Within harmonic transition-state theory on r2SCAN+rVV10//rev-vdW-DF2, the dissociation step *CH₂C(C)CCHCHC(C)CCHO → *CCHCHC(C)CCHO + *CH₂CC on the (0001) facet of Ru (remark: the same calculation in rev-vdW-DF2 missed its lab check on barriers) is found to have a decadic logarithm of the forward rate coefficient in s⁻¹ at 200 °C of 4.9, a decadic logarithm of the forward rate coefficient in s⁻¹ at 300 °C of 6.4, a decadic logarithm of the forward rate coefficient in s⁻¹ at 400 °C of 7.5 and a log10 k_b (s⁻¹ per site, unit coverages) at 300 °C of 2.3.